{"compound": "Ca2SnTeO6", "space_group": "C2/m", "system": "+1.5% biaxial strain in the (001) plane, other dimensions held", "method": "DFT-PBE", "average electron effective mass [m_0]": 0.45}
{"compound": "Ga5AlP2As4", "space_group": "R3, No. 146", "method": "DFT-PBEsol", "average electron effective mass [m_0]": 0.10}
{"compound": "Ge2SiN4", "space_group": "Pm, No. 6", "system": "shear strain of +3.6% between the [001] and [010] directions", "method": "AM05", "average electron effective mass [m_0]": 0.34}
{"compound": "BeCdZnSe3 (beryllium cadmium zinc selenide)", "space_group": "P3m1, No. 156", "method": "DFT-PBEsol", "average electron effective mass [m_0]": 0.11}
{"compound": "LiBiO3 (lithium bismuth oxide)", "space_group": "R-3c, No. 167", "method": "DFT-PBEsol", "average electron effective mass [m_0]": 0.52}
{"compound": "Rb2AgSb", "space_group": "Cmcm", "system": "-0.8% biaxial strain in the (100) plane", "method": "DFT-PBEsol", "average electron effective mass [m_0]": 0.42}
{"compound": "YGa2N3 (yttrium gallium nitride)", "space_group": "Cm, No. 8", "method": "DFT-PBEsol", "average electron effective mass [m_0]": 0.17}
{"compound": "BaSrZrTiO6", "space_group": "Pmm2, No. 25", "system": "under uniaxial strain of +1.5% in the [001] direction", "method": "DFT-PBEsol", "average electron effective mass [m_0]": 0.63}
{"compound": "GaAlO3 (gallium aluminum oxide)", "system": "two-dimensional crystal", "method": "LAK", "average electron effective mass [m_0]": 0.40}
{"compound": "GeSnS2Se2", "system": "two-dimensional crystal, +2.4% uniaxial strain along the shortest lattice vector", "method": "DFT (LDA)", "average electron effective mass [m_0]": 0.35}
{"compound": "LaYSc2O6 (lanthanum yttrium scandium oxide)", "space_group": "P-3m1, No. 164", "method": "DFT-r2SCAN", "average electron effective mass [m_0]": 0.95}
{"compound": "Li4ZrS3O", "space_group": "Cmc2_1, No. 36", "system": "under uniaxial strain of +0.8% in the [100] direction", "method": "DFT-PBE", "remark": "doubtful", "average electron effective mass [m_0]": 1.80}